crystal & symmetry & method & result \\
\hline
AgBiMo$_{2}$O$_{8}$ & No. 82 & r2SCAN shifted to the HSE06 gap with spin–orbit coupling & refractive index at long wavelengths 2.37; electronic permittivity 5.61; refractive index at 589 nm 2.49; birefringence at long wavelengths 0.106; birefringence at 589 nm 0.137; Abbe number 14 \\
Fr2B2S5 & Cmcm & r2SCAN+rVV10 & energy of formation -0.9 eV per atom \\
TaPdB & No. 63 & r2SCAN & mean Bader basin volume (Ta) 12.1 Å³; mean Bader basin volume (Pd) 16.2 Å³; mean Bader basin volume (B) 8.7 Å³ \\
KTl$_{2}$F$_{7}$ & No. 65 & r2SCAN & gap slope with pressure 60.6 meV/GPa; calculated gap slope with log volume -3.52 eV; calculated least direct gap slope with log volume -4.11 eV; hydrostatic bulk modulus 58.1 GPa \\
Li$_{2}$CeCoO$_{4}$ & No. 121 & r2SCAN+U shifted to the HSE06 gap & refractive index at long wavelengths 2.23; electronic permittivity 4.99; refractive index at 589 nm 2.47; birefringence at long wavelengths 0.020; birefringence at 589 nm 0.006; onset of direct absorption at 1 per μm 2.62 eV \\
CuCoBrCl$_{3}$ & No. 1 & r2SCAN+U+rVV10 & magnetisation 0.31 T \\
La$_{2}$RuZn$_{2}$ & No. 12 & r2SCAN & states at the Fermi level per eV per atom of its element (La 5d) 0.90; states at the Fermi level per eV per atom of its element (La 4f) 0.082; states at the Fermi level per eV per atom of its element (Ru 4d) 0.48; states at the Fermi level per eV per atom of its element (Zn 3d) 0.011 \\
La$_{3}$Pt$_{2}$Zn$_{4}$ & No. 12 & r2SCAN & electrons per atom (filled shells, Zn 3d) 9.9; band centre from the Fermi level (filled shells, Zn 3d) -7.46 eV \\
VMoIrPt & No. 47 & r2SCAN & bulk modulus 299 GPa \\
BaSrTiS$_{4}$ & No. 11 & HSE06 & calculated band gap 3.1 eV \\
Hf$_{4}$AuPN$_{2}$ & No. 187 & r2SCAN & electrons per atom (filled shells, N 2p) 4.1; band centre from the Fermi level (filled shells, N 2p) -5.60 eV \\
Ca2Ag3InAl4 & P-4m2 & r2SCAN & colour CIELAB (L*) 80; colour CIELAB (a*) -1; colour CIELAB (b*) 7; colour CIELAB (C*) 7 \\
C$_{13}$H$_{15}$FN$_{2}$O$_{3}$ & No. 2 & r2SCAN+rVV10 shifted to the HSE06 gap & refractive index at 589 nm (at 21° from b) 1.59; refractive index at 589 nm (at 31° from a) 1.80; refractive index at 589 nm (at 39° from c) 1.89 \\
Y$_{6}$P$_{2}$TeS$_{3}$ & No. 12 & r2SCAN & reflectance (450 nm) 17 %; reflectance (550 nm) 12 %; reflectance (633 nm) 37 %; reflectance (650 nm) 43 % \\
Mg$_{30}$CrVO$_{32}$ & No. 123 & r2SCAN+U shifted to the HSE06 gap & onset of direct absorption at 1 per μm 5.31 eV; calculated onset above band gap 2.46 eV; onset of direct absorption at 10 per μm 7.23 eV; direct absorption at 589 nm 0.00 per μm; efficiency of an ideal solar cell 0.5 μm thick by direct absorption 0.1 % \\
Ba$_{3}$Ga$_{2}$As$_{4}$ & No. 15 & r2SCAN+rVV10 shifted to the HSE06 gap & refractive index at long wavelengths 3.13; electronic permittivity 9.78; refractive index at 589 nm 4.02; birefringence at long wavelengths 0.192; birefringence at 589 nm 0.374; onset of direct absorption at 1 per μm 1.78 eV \\
TiPdSi & No. 62 & r2SCAN & colour CIELAB (L*) 78; colour CIELAB (a*) 1; colour CIELAB (b*) 1; colour CIELAB (C*) 2 \\
InVO(PO4) & P-1 & r2SCAN+U & gap slope with pressure 3.1 meV/GPa; calculated gap slope with log volume -0.35 eV; calculated least direct gap slope with log volume 0.23 eV; log moment slope with log volume 0.07; hydrostatic bulk modulus 110 GPa \\
CsLiPu$_{2}$F$_{8}$ & No. 10 & r2SCAN shifted to the HSE06 gap & refractive index at 589 nm (along a) 1.53; refractive index at 589 nm (along b) 1.55; refractive index at 589 nm (perpendicular to the ab plane) 1.56 \\
Au$_{6}$Ge$_{2}$Sb & No. 12 & r2SCAN & elastic constant (C11) 118 GPa; elastic constant (C12) 105 GPa; elastic constant (C13) 83.0 GPa; elastic constant (C22) 116 GPa; elastic constant (C23) 77.1 GPa; elastic constant (C33) 166 GPa \\
C$_{5}$H$_{4}$N$_{2}$O$_{5}$Pb & No. 14 & HSE06 & calculated band gap 3.8 eV \\
TlMnNpSe$_{3}$ & No. 11 & r2SCAN+rVV10 & field gradient Vzz (Tl) 4.33 ×10²¹ V/m²; field gradient's asymmetry (Tl) 0.65; field gradient Vzz (Mn) 2.09 ×10²¹ V/m²; field gradient's asymmetry (Mn) 0.81; quadrupole coupling size (Mn) 16.6 MHz; highest NQR line (Mn) 4.54 MHz \\
BaRh$_{4}$As$_{2}$ & No. 136 & r2SCAN & energy of formation -0.6 eV per atom \\
PdIrTe$_{4}$ & No. 10 & r2SCAN+rVV10 & reflectance (450 nm) 53 %; reflectance (550 nm) 59 %; reflectance (633 nm) 60 %; reflectance (650 nm) 60 % \\
NpZr$_{2}$F$_{11}$ & No. 72 & r2SCAN+U & net moment 0.3 μB per atom \\
Ti$_{4}$TaNi$_{5}$Sn$_{5}$ & No. 160 & r2SCAN & interband ε2 (3 eV) 17; interband ε2 (5 eV) 9.3 \\
RbCuAmS$_{3}$ & No. 63 & HSE06 & calculated band gap 0.0 eV \\
Ba$_{5}$Pu$_{3}$O$_{12}$ & No. 189 & r2SCAN & volume 18 Å³ per atom \\
AgSbOS & No. 4 & r2SCAN & calculated least direct gap 1.43 eV; calculated band gap with spin-orbit coupling 0.79 eV \\
Mg$_{2}$TaN$_{3}$ & No. 12 & HSE06 & calculated least direct gap 2.54 eV; calculated band gap with spin-orbit coupling 2.11 eV; calculated least direct gap with spin-orbit coupling 2.54 eV \\
Tl$_{3}$Mn$_{2}$SnCl$_{9}$ & No. 164 & r2SCAN+U+rVV10 shifted to the HSE06 gap & refractive index at 589 nm (across c) 2.08; refractive index at 589 nm (along c) 2.10 \\
Ba3La & P-6m2 & r2SCAN & states at the Fermi level 1.13 per eV per atom \\